Simulation summary

formula & system & theory & remark & result \\
\hline
free-standing (100) slab of antipolar orthorhombic (Pbca) HfO$_{2}$ with 6 cation layers & 2 oxygen per 26 Å² of each face exchanged for 2 fluorine apiece, indices for lattice parameters 10.0, 5.2 and 5.0 Å & LDA on r²SCAN+rVV10 geometries & not checked against measurements; the bare film is only metastable & energy of the exchange reaction between the bare film and HF, evolving H$_{2}$O, per O replaced by 2 F (negative if exothermic) -2.617 eV \\
free-standing (110) slab of tetragonal (P42/nmc) ZrO$_{2}$ with 6 cation layers & nitrogen incorporated at both surfaces, 1 × (2 N replacing 3 O) per side in each 26 Å² surface cell, axes of the 3.6 × 3.6 × 5.2 Å cell & r²SCAN+rVV10 & not checked against measurements; the bare film is only metastable; it may have no barrier to the lower form; only metastable & reaction energy per 3 O replaced by 2 N in the bare film, consuming NH$_{3}$ and releasing H$_{2}$O (negative if favorable) 4.988 eV; ionisation energy change ΔIE from the bare film (bulk band-edge reference, two-face average) 0.19 eV \\
free-standing (010) slab of polar orthorhombic (Pca21) Hf$_{0.5}$Zr$_{0.5}$O$_{2}$ with 6 cation layers & c as the polar axis, Hf and Zr alternating plane by plane, each face of the 27 Å² slab cell carrying 2 × (NH instead of O) & PBEsol on r²SCAN+rVV10 geometries & not checked against measurements; the bare film is only metastable & energy of reaction of the bare film with NH$_{3}$ to release H$_{2}$O, per O replaced by NH (exothermic if negative) 0.781 eV \\